DFT results

Q: What does DFT-r2SCAN give for the (110) facet of MgAgAs-type LuPtSb?
A: The surface energy γ is 1.31 J m⁻².